Q: What does r²SCAN give for Ba3SrCa2Mo2O12 [P-4m2]?
A: The valence-band separation E_v1 − E_v2 is 0.00 eV.

Task: estimate the r2SCAN+rVV10 result for Pb₂MgBr₆ [C2/m, monoclinic].
Answer: Mg–Br nearest-neighbor distance 2.67 Å and Pb–Br nearest-neighbor distance 2.90 Å